First-principles data

Formula & Symmetry & Case & Method & Remark & Mean distance to the nearest neighbour [Å] & Distance between the film's outermost nuclei [Å] & Shortest distance between two atoms [Å] \\
\hline
BaIr$_{2}$In$_{5}$ & Immm & (100) facet, 4.3 Å film & r²SCAN & - & 2.728 & 2.478 & 2.627 \\
Al2B2P3Sb & R3m & (11-20) surface, 7.3 Å film & r²SCAN & - & 2.114 & 6.291 & 1.883 \\
NpIr$_{2}$Si$_{2}$ & P4/nmm & (100) facet, 8.2 Å film & GGA-PBEsol & not the ground state & 2.497 & 6.364 & 2.361 \\
Ag$_{4}$Al$_{3}$ & Cm & (010) facet, 7.4 Å film & r²SCAN & - & 2.708 & 5.922 & 2.655 \\